Calculated properties

Measurements on unstrained Fe0.25Ni0.75 (Pm-3m) find a saturation moment per atom of 1.22 μB (single crystal, 300 K, atomically ordered, volume magnetization).
Task: estimate the PBEsol result for Ni3Fe in R-3m, rhombohedral ((11-20) biaxial strain, ε = -0.5%).
Answer: total magnetic moment per atom 1.07 μ_B/atom

Task: estimate the PBE+U result for LiFeAl10O17 in R3m.
Answer: total magnetic moment per atom 0.17 μ_B/atom